[r2SCAN + SOC] manganese iridium gallium silicide (Mn4Ir2GaSi) (No. 115): local orbital moment on Ir for spin quantisation along the c axis = 0.012 Bohr magnetons, m_orb(Ir) for M ∥ a = -0.010 Bohr magnetons
[r2SCAN + SOC] titanium ruthenium selenide (Ti3RuSe6) (No. 148): local orbital moment on Ru for spin quantisation along the c axis = 0.012 Bohr magnetons, m_orb(Ru) for M ∥ a = 0.006 Bohr magnetons
[r2SCAN + SOC] potassium chromium tin selenide (KCrSnSe4) (No. 6): Cr orbital moment for magnetization along [1 0 0.03] = -0.002 Bohr magnetons, m_orb(Cr) for M ∥ b = -0.005 Bohr magnetons
[r2SCAN + SOC] V-Ru-Rh compound V2RuRh3 (No. 10): V orbital moment for magnetization along [−0.05 0 1] = -0.007 Bohr magnetons